Computed values

harmonic transition-state theory on rev-vdW-DF2 predicts that the dissociation of Zn(C2H5)2* into Zn(C2H5)* and C2H5* on the Rh(111) surface precovered with C2H5 at 5.0 nm⁻² (1.01 nm² cell) (remark: this method missed its lab check on clean surfaces' barriers; the saddle has no imaginary mode on a rigid slab; getting through the layer probably has a higher barrier; the saddle is mainly another motion than the bond's breaking; may be too fast, as any rise to the separated fragments isn't counted) has a log10 of the reactive sticking coefficient at 300 °C, neglecting site blocking by the layer of -2.3. harmonic transition-state theory on RPBE//rev-vdW-DF2 gives the splitting of surface-bound N2H4 into 2 surface-bound NH2 fragments on molybdenum(321) with a pre-existing chlorine coverage of 7.2 atoms per nm² (1.11 nm² cell) (remark: any barrier to entering the layer is left out) a log10 of the reactive sticking coefficient at 300 °C, neglecting site blocking by the layer of -3.3. harmonic transition-state theory on rev-vdW-DF2 gives the reaction chd* → cyclo[CH2CHCHCHCHCH]* + H* on Ir(111) precovered with 1.9 (Cp) per nm² (1.61 nm² cell, chd: 1,3-cyclohexadiene) (remark: this method missed its lab check on clean surfaces' barriers; the layer has a lower arrangement that the search missed; any barrier to entering the layer is left out; may be too fast, as any rise to the separated fragments isn't counted) a log10 of the reactive sticking coefficient at 300 °C, neglecting site blocking by the layer of 0.0. harmonic transition-state theory on rev-vdW-DF2 gives the reaction Cu(P(CH3)3)(acac)* → Cu(P(CH3)3)* + acac* on Al-terminated θ-CuAl2(001) precovered with 5.5 CH3 per nm² (1.83 nm² cell, acac: acetylacetonate) (remark: this method missed its lab check on clean surfaces' barriers; the surface itself rearranges; the layer rearranges into a higher form than its reference, and a lower one may exist; only an estimate, as no saddle converged; may be too fast, as any rise to the separated fragments isn't counted) a log10 of the reactive sticking coefficient at 300 °C, neglecting site blocking by the layer of 0.0. harmonic transition-state theory on RPBE//rev-vdW-DF2 gives the reaction Ru(CH2CHCHCH2)(PhEt)* → Ru(CH2CHCCH2)(PhEt)* + H* on Ru(10-15) precovered with 5.9 CO per nm² (1.69 nm² cell, PhEt: ethylbenzene) (remark: any barrier to entering the layer is left out; may be too fast, as any rise to the separated fragments isn't counted) a log10 of the reactive sticking coefficient at 300 °C, neglecting site blocking by the layer of -11.8. harmonic transition-state theory on RPBE//rev-vdW-DF2 predicts that the reaction ScCp2Cl* → ScCp2* + Cl* on Al/Sc-terminated Al3Sc(111) precovered with 2.5 (Cp) per nm² (2.03 nm² cell) (remark: the surface itself rearranges; any barrier to entering the layer is left out; may be too fast, as any rise to the separated fragments isn't counted) has a log10 of the reactive sticking coefficient at 300 °C, neglecting site blocking by the layer of -17.3.